DFT results

We ran rev-vdW-DF2 on the reaction MoOCl2* → MoOCl* + Cl* on Mo(321) (remark: this method missed its lab check; no saddle, as the path falls straight to the products; the top lies below the separated reactants or products) and found that its energy of the proposed path's top above the adsorbed reactant is -0.04 eV.
We ran rev-vdW-DF2 on the reaction Ru(PhEt)(chd)* → Ru(PhEt)* + chd* on Ru(0001) precovered with 5.0 H per nm² (1.59 nm² cell, PhEt: ethylbenzene, chd: 1,3-cyclohexadiene) (remark: this method missed its lab check on clean surfaces' barriers; the search may have missed a lower arrangement of the layer; no saddle, and the path may rise further) and found that its energy of the proposed path's top above the adsorbed reactant is 3.07 eV and its energy of the proposed path's top relative to the gas-phase reactant is 1.20 eV.